Computed values

Cr4Cu2CN (Pmm2, no. 25), +1.5% axial strain in the [001] direction by r2SCAN (remark: doubtful) → magnetic moment 0.12 μB/atom
LaFe2Sn (P63/mmc, no. 194) by MGGAC → magnetic moment 1.09 μB/atom
Li2MnCl4 (I-42m, no. 121), +2.4% equibiaxial strain in (001), other strain components zero by WC → magnetic moment 0.71 μB/atom
CmPt2 (Fd-3m, no. 227), -1% axial strain in the [111] direction by rVV10 → magnetic moment 2.32 μB/atom
Mn6BGe2 (P-62m), +0.5% uniaxial strain along [11-20] by r2SCAN → magnetic moment 2.09 μB/atom
TaOsAgO6 (P312, no. 149), -1% (0001) biaxial strain by PBEsol → magnetic moment 0.20 μB/atom
PdFe5B2 (Immm, no. 71), ferromagnetically ordered by HSE06 → magnetic moment 1.63 μB/atom
Zr2FeAl3 (R-3m, no. 166), spin-parallel state by PBEsol → magnetic moment 0.25 μB/atom